- oldhamite (CaS), (0 0 1) surface, 14.1 Å thick layer: HSE06 E_vac − E_VBM 5.44 eV
- HfZrCN [P4/mmm, no. 123], neutral nitrogen self-interstitial, 32-atom simulation cell: PBEsol average DOS within approximately ±0.4 eV of the Fermi level 0.229 states/eV per atom